Simulation summary

When CaYCuSi (space group F-43m) is calculated with r²SCAN, the intrinsic resistivity at 300 K is 32.3 micro-ohm cm.